Computed values

crystal	symmetry	functional	result
C12H12I3N2Sb	#2	r2SCAN+rVV10	2p-projected electron count per N site in the occupied bands 3.5; barycentre of the filled part of the N 2p band referenced to the valence band edge Ev -5.30 eV; 1s-projected electron count per H site in the occupied bands 0.7; barycentre of the filled part of the H 1s band referenced to the valence band edge Ev -6.26 eV; 2p-projected electron count per C site in the occupied bands 2.8; barycentre of the filled part of the C 2p band referenced to the valence band edge Ev -5.55 eV
Co2Pd	I4/mmm	r2SCAN meta-GGA	3d-projected electron count per Co site in the occupied bands 7.7; EF-referenced center of mass of the occupied Co 3d partial DOS -2.79 eV; 4d-projected electron count per Pd site in the occupied bands 9.3; EF-referenced center of mass of the occupied Pd 4d partial DOS -3.49 eV